DFT results

The (110) surface plane of spinel CuInSnS4 (space group #74) was studied in r2SCAN+rVV10, where its γ_surf equals 0.55 J/m². AgMgInSe3 (space group #20) was studied in HSE06, where its calculated electronic band gap equals 1.72 eV.